Computed values

- cubic OsSi (space group Pm-3m), free-standing 2.91 nm thick (110) film, number of atomic layers: 14, T: 300 K, transport axis: [001]: r2SCAN meta-GGA (remark: not checked against measurements) width-normalised ballistic conductance for a chemical potential shift of -0.2 eV 20.5 G₀/nm, width-normalised ballistic conductance for a chemical potential shift of -0.1 eV 19.7 G₀/nm, width-normalised ballistic conductance for a chemical potential shift of +0.1 eV 19.1 G₀/nm, width-normalised ballistic conductance for a chemical potential shift of +0.2 eV 19.0 G₀/nm
- orthorhombic Cu3Al (space group Pmmn), free-standing 1.34 nm thick (001) film, [010] transport at 300 K, Al/Cu termination on both sides with the cut 0.77 Å above the next Cu layer, 12 atomic layers, axes chosen so that a is shorter than b: PBEsol on rescaled r2SCAN geometries (remark: not checked against measurements) width-normalised ballistic conductance for a chemical potential shift of -0.2 eV 13.5 G₀/nm, width-normalised ballistic conductance for a chemical potential shift of -0.1 eV 12.6 G₀/nm, width-normalised ballistic conductance for a chemical potential shift of +0.1 eV 14.1 G₀/nm, width-normalised ballistic conductance for a chemical potential shift of +0.2 eV 14.4 G₀/nm
- tetragonal Ru2Al3 (space group I4/mmm), free-standing 0.65 nm thick (110) film, number of atomic layers: 3, T: 300 K, transport axis: [1-1-1]: RPBE on rescaled r2SCAN geometries (remark: not checked against measurements) ballistic Landauer conductance per width 4.60 G₀/nm, Sharvin conductance per unit cross section GSh/A 0.539 ×10¹⁵ S/m², area-normalized ballistic conductance relative to bulk 1.68, σ/σ_bulk in the constant relaxation time approximation with τ = τ_bulk 1.54
- trigonal Pd2Al3 (space group P-3m1), free-standing 0.63 nm thick (11-20) film, number of atomic layers: 3, T: 300 K, transport axis: [0001]: RPBE on rescaled r2SCAN geometries (remark: not checked against measurements) width-normalised ballistic conductance for a chemical potential shift of -0.2 eV 5.94 G₀/nm, width-normalised ballistic conductance for a chemical potential shift of -0.1 eV 6.15 G₀/nm, width-normalised ballistic conductance for a chemical potential shift of +0.1 eV 5.44 G₀/nm, width-normalised ballistic conductance for a chemical potential shift of +0.2 eV 4.57 G₀/nm
- hexagonal NbSi2 (space group P6222), free-standing 1.76 nm thick (0001) film, number of atomic layers: 8, T: 300 K, transport axis: [10-10]: PBEsol + non-self-consistent spin-orbit coupling on rescaled r2SCAN geometries (remark: not checked against measurements) ballistic Landauer conductance per width 9.07 G₀/nm, Sharvin conductance per unit cross section GSh/A 0.402 ×10¹⁵ S/m², area-normalized ballistic conductance relative to bulk 1.15, σ/σ_bulk in the constant relaxation time approximation with τ = τ_bulk 0.809
- tetragonal CuAl2 (space group I4/mcm), free-standing 0.8 nm thick (100) film, 8 atomic layers, Al termination on both faces, as-cut d12 = 1.09 Å to the subsurface Al layer, ordered H overlayer on the top face, coverage 3.5 atoms nm⁻², T = 300 K, I ∥ [010]: r2SCAN meta-GGA (remark: not checked against measurements) width-normalised ballistic conductance for a chemical potential shift of -0.2 eV 7.01 G₀/nm, width-normalised ballistic conductance for a chemical potential shift of -0.1 eV 7.10 G₀/nm, width-normalised ballistic conductance for a chemical potential shift of +0.1 eV 7.07 G₀/nm, width-normalised ballistic conductance for a chemical potential shift of +0.2 eV 7.12 G₀/nm
- tetragonal W2N (space group I41/amd), free-standing 0.43 nm thick (100) film, number of atomic layers: 2, T: 300 K, transport axis: [010]: RPBE on rescaled r2SCAN geometries (remark: not checked against measurements) width-normalised ballistic conductance for a chemical potential shift of -0.2 eV 6.53 G₀/nm, width-normalised ballistic conductance for a chemical potential shift of -0.1 eV 6.34 G₀/nm, width-normalised ballistic conductance for a chemical potential shift of +0.1 eV 5.44 G₀/nm, width-normalised ballistic conductance for a chemical potential shift of +0.2 eV 4.18 G₀/nm
- tetragonal Pt2Si (space group I4/mmm), free-standing 0.2 nm thick (112) film, conduction along [1-10] at 300 K, thickness of 1 atomic plane: PBEsol + non-self-consistent spin-orbit coupling on rescaled r2SCAN geometries (remark: not checked against measurements) ballistic Landauer conductance per width 3.73 G₀/nm, Sharvin conductance per unit cross section GSh/A 1.42 ×10¹⁵ S/m², area-normalized ballistic conductance relative to bulk 2.76, σ/σ_bulk in the constant relaxation time approximation with τ = τ_bulk 2.13
- hexagonal WC (space group P-6m2), free-standing 1.28 nm thick (0001) film, conduction along [11-20] at 300 K, ordered array of 6.8 hydrogen adatoms per nm² on the upper face of 9 atomic layers ending in tungsten on both sides: r2SCAN meta-GGA (remark: not checked against measurements) ballistic Landauer conductance per width 6.05 G₀/nm, Sharvin conductance per unit cross section GSh/A 0.367 ×10¹⁵ S/m², area-normalized ballistic conductance relative to bulk 1.39, σ/σ_bulk in the constant relaxation time approximation with τ = τ_bulk 1.14, fraction of the adsorbate-free film's ballistic conductance along the same lattice direction 0.930
- NbP (space group I41md), free-standing 1.09 nm thick (112) film, 10 atomic layers, unlike faces with the top one Nb-terminated, with 3.4 O atoms/nm² adsorbed in an ordered layer on the top face, 300 K, current along [1-10]: r2SCAN meta-GGA (remark: not checked against measurements) width-normalised ballistic conductance for a chemical potential shift of -0.2 eV 1.54 G₀/nm, width-normalised ballistic conductance for a chemical potential shift of -0.1 eV 1.53 G₀/nm, width-normalised ballistic conductance for a chemical potential shift of +0.1 eV 2.10 G₀/nm, width-normalised ballistic conductance for a chemical potential shift of +0.2 eV 2.98 G₀/nm
- Nb3Al (space group Pm-3n), free-standing 1.76 nm thick (100) film, 13 atomic layers, both faces Al/Nb-terminated, 300 K, current along the less conductive in-plane <100> axis: PBEsol on rescaled r2SCAN geometries (remark: not checked against measurements; functionals differ widely on its moments) ballistic Landauer conductance per width 9.74 G₀/nm, Sharvin conductance per unit cross section GSh/A 0.433 ×10¹⁵ S/m², area-normalized ballistic conductance relative to bulk 0.448, σ/σ_bulk in the constant relaxation time approximation with τ = τ_bulk 0.280
- cubic Al3Sc (space group Pm-3m), free-standing 1.3 nm thick (110) film, conduction along [001] at 300 K, ordered array of 4.2 fluorine adatoms per nm² on the upper face of 9 atomic layers ending in aluminum on both sides: RPBE on rescaled r2SCAN geometries (remark: not checked against measurements) width-normalised ballistic conductance for a chemical potential shift of -0.2 eV 9.24 G₀/nm, width-normalised ballistic conductance for a chemical potential shift of -0.1 eV 10.0 G₀/nm, width-normalised ballistic conductance for a chemical potential shift of +0.1 eV 8.41 G₀/nm, width-normalised ballistic conductance for a chemical potential shift of +0.2 eV 8.30 G₀/nm
- OsAl (space group Pm-3m), free-standing 0.45 nm thick (100) film, 3 atomic layers, both faces Al-terminated, 300 K, current along [010]: r2SCAN meta-GGA (remark: not checked against measurements; the relaxation wasn't fully converged; magnetic here, unlike the bulk, perhaps spuriously) width-normalised ballistic conductance for a chemical potential shift of -0.2 eV 3.99 G₀/nm, width-normalised ballistic conductance for a chemical potential shift of -0.1 eV 3.88 G₀/nm, width-normalised ballistic conductance for a chemical potential shift of +0.1 eV 3.54 G₀/nm, width-normalised ballistic conductance for a chemical potential shift of +0.2 eV 3.48 G₀/nm
- cubic TaC (space group Fm-3m), free-standing 1.93 nm thick (111) film, conduction along [1-21] at 300 K, 15 layers of atoms, each face ending in tantalum: PBEsol on rescaled r2SCAN geometries (remark: not checked against measurements) width-normalised ballistic conductance for a chemical potential shift of -0.2 eV 14.4 G₀/nm, width-normalised ballistic conductance for a chemical potential shift of -0.1 eV 14.8 G₀/nm, width-normalised ballistic conductance for a chemical potential shift of +0.1 eV 12.5 G₀/nm, width-normalised ballistic conductance for a chemical potential shift of +0.2 eV 13.0 G₀/nm
- Al2Sc (space group Fd-3m), free-standing 2.4 nm thick (111) film, 21 atomic layers, both faces Al-terminated and cut 1.64 Å above the next Sc layer, 300 K, current along [1-21]: PBEsol on rescaled r2SCAN geometries (remark: not checked against measurements) width-normalised ballistic conductance for a chemical potential shift of -0.2 eV 15.2 G₀/nm, width-normalised ballistic conductance for a chemical potential shift of -0.1 eV 15.0 G₀/nm, width-normalised ballistic conductance for a chemical potential shift of +0.1 eV 10.7 G₀/nm, width-normalised ballistic conductance for a chemical potential shift of +0.2 eV 10.4 G₀/nm
- orthorhombic NiSi (space group Pnma), free-standing 3 nm thick (010) film, 18 atomic layers thick, top surface covered by an ordered nitrogen overlayer at 3.5 atoms nm⁻², T = 300 K, current ∥ [001]: r2SCAN meta-GGA (remark: not checked against measurements) ballistic Landauer conductance per width 14.0 G₀/nm, Sharvin conductance per unit cross section GSh/A 0.362 ×10¹⁵ S/m², area-normalized ballistic conductance relative to bulk 0.721, σ/σ_bulk in the constant relaxation time approximation with τ = τ_bulk 0.486, fraction of the adsorbate-free film's ballistic conductance along the same lattice direction 0.870
- cubic ScAl (space group Pm-3m), free-standing 1.85 nm thick (111) film, conduction along [10-1] at 300 K, 19 layers of atoms, each face ending in aluminum: PBEsol on rescaled r2SCAN geometries (remark: not checked against measurements) width-normalised ballistic conductance for a chemical potential shift of -0.2 eV 6.58 G₀/nm, width-normalised ballistic conductance for a chemical potential shift of -0.1 eV 6.47 G₀/nm, width-normalised ballistic conductance for a chemical potential shift of +0.1 eV 4.72 G₀/nm, width-normalised ballistic conductance for a chemical potential shift of +0.2 eV 5.92 G₀/nm
- hexagonal Re (space group P63/mmc), free-standing 1.91 nm thick (10-10) film, 16-atomic-layer slab, Re termination on both sides, each cut 0.80 Å above the adjacent layer, 300 K, current ∥ [1-210]: RPBE on rescaled r2SCAN geometries (remark: not checked against measurements) ballistic Landauer conductance per width 24.9 G₀/nm, Sharvin conductance per unit cross section GSh/A 1.00 ×10¹⁵ S/m², area-normalized ballistic conductance relative to bulk 0.911, σ/σ_bulk in the constant relaxation time approximation with τ = τ_bulk 0.734
- tetragonal Al3Ti (space group I4/mmm), free-standing 2.97 nm thick (112) film, D0₂₂ structure, 13 atomic layers, 300 K, current along [1-10]: RPBE on rescaled r2SCAN geometries (remark: not checked against measurements; functionals differ widely on its moments) ballistic Landauer conductance per width 12.2 G₀/nm, Sharvin conductance per unit cross section GSh/A 0.315 ×10¹⁵ S/m², area-normalized ballistic conductance relative to bulk 0.659, σ/σ_bulk in the constant relaxation time approximation with τ = τ_bulk 0.407
- cubic Ag (space group Fm-3m), free-standing 0.71 nm thick (111) film, 3 atomic layers thick, top surface covered by an ordered hydrogen overlayer at 6.9 atoms nm⁻², T = 300 K, current ∥ [1-21]: RPBE on rescaled r2SCAN geometries (remark: not checked against measurements) ballistic Landauer conductance per width 5.38 G₀/nm, Sharvin conductance per unit cross section GSh/A 0.572 ×10¹⁵ S/m², area-normalized ballistic conductance relative to bulk 0.689, σ/σ_bulk in the constant relaxation time approximation with τ = τ_bulk 0.501, fraction of the adsorbate-free film's ballistic conductance along the same lattice direction 0.659
- tetragonal NbAs (space group I41md), free-standing 2.95 nm thick (001) film, 20 atomic layers thick, inequivalent surfaces, Nb termination on top, T = 300 K, current ∥ the more conductive in-plane ⟨100⟩ axis: r2SCAN meta-GGA (remark: not checked against measurements; magnetic here, unlike the bulk, perhaps spuriously) width-normalised ballistic conductance for a chemical potential shift of -0.2 eV 9.92 G₀/nm, width-normalised ballistic conductance for a chemical potential shift of -0.1 eV 8.40 G₀/nm, width-normalised ballistic conductance for a chemical potential shift of +0.1 eV 5.87 G₀/nm, width-normalised ballistic conductance for a chemical potential shift of +0.2 eV 5.86 G₀/nm
- cubic AuAl2 (space group Fm-3m), free-standing 1.49 nm thick (110) film, number of atomic layers: 7, T: 300 K, transport axis: [1-10]: PBEsol + non-self-consistent spin-orbit coupling on rescaled r2SCAN geometries (remark: not checked against measurements) ballistic Landauer conductance per width 11.4 G₀/nm, Sharvin conductance per unit cross section GSh/A 0.596 ×10¹⁵ S/m², area-normalized ballistic conductance relative to bulk 0.896, σ/σ_bulk in the constant relaxation time approximation with τ = τ_bulk 0.703
- cubic TaN (space group Fm-3m), free-standing 1.32 nm thick (100) film, number of atomic layers: 6, T: 300 K, transport axis: [011]: r2SCAN meta-GGA (remark: not checked against measurements) ballistic Landauer conductance per width 20.9 G₀/nm, Sharvin conductance per unit cross section GSh/A 1.23 ×10¹⁵ S/m², area-normalized ballistic conductance relative to bulk 0.745, σ/σ_bulk in the constant relaxation time approximation with τ = τ_bulk 0.603
- cubic CoSi2 (space group Fm-3m), free-standing 1.13 nm thick (110) film, 6 atomic layers thick, top surface covered by an ordered chlorine overlayer at 5 atoms nm⁻², T = 300 K, current ∥ [001]: PBEsol on rescaled r2SCAN geometries (remark: not checked against measurements) ballistic Landauer conductance per width 4.96 G₀/nm, Sharvin conductance per unit cross section GSh/A 0.341 ×10¹⁵ S/m², area-normalized ballistic conductance relative to bulk 0.423, σ/σ_bulk in the constant relaxation time approximation with τ = τ_bulk 0.190, fraction of the adsorbate-free film's ballistic conductance along the same lattice direction 0.891